First-principles data

MACE-MPA-0 (machine-learned potential) run on FeMnPtNi (space group Pmmm), +2% biaxial strain in the (001) plane finished: strain energy = 5.430 meV/atom, average in-plane stress (tensile positive) = 3.293 GPa
EAM (force field) run on Fe4 Ni1 (space group Fmmm), +2% biaxial strain in (001), no Poisson relaxation finished: strain energy = 10.54 meV/atom, average in-plane stress (tensile positive) = 6.913 GPa
PET-MAD-S 1.6 (machine-learned potential) run on A15 Mo3Pt, biaxially strained by +2% in the (111) plane finished: strain energy = 8.829 meV/atom, average in-plane stress (tensile positive) = 4.551 GPa
MACE-MPA-0 (machine-learned potential) run on Zr2Rh4AlSb (space group R-3m), +2% biaxial strain in the (0001) plane, other dimensions held finished: strain energy = 15.76 meV/atom, average in-plane stress (tensile positive) = 7.089 GPa